Calculated properties

GGA-PBEsol predicts that MnFe7 (space group Fm-3m, cubic) (remark: doubtful) has an energy of formation of 0.00 eV per atom.
GGA-PBEsol predicts that In6CN2 (space group C2/m) has an energy of formation of 0.41 eV per atom.
r2SCAN+rVV10 gives NbSn2PtS8 (space group P2/m, monoclinic) an energy of formation of -0.65 eV per atom.
SevenNet-0 (machine-learned potential) predicts that Cs2TiCl2Br4 (space group I4/mmm, tetragonal) has an energy of formation of -1.75 eV per atom.